First-principles data

Crystal & Space group & Functional & off-diagonal share of κ$_{lat}$ at 300 K with the r2SCAN meta-GGA [%] & max-to-min anisotropy ratio of the phonon thermal conductivity at 300 K from r²SCAN BTE calculations & r2SCAN BTE phonon thermal conductivity κ$_{ph}$ in the direction of poorest heat conduction at 300 K [W/m·K] & Mean phonon Γ/ω (r2SCAN, 300 K) [%] & r2SCAN BTE lattice thermal conductivity at 300 K, averaged over x, y and z [W/m·K] \\
\hline
alpha-FeP$_4$ & #14 & Boltzmann equation in r2SCAN & 1.33 & 1.28 & 29.56 & 0.2 & 34.41 \\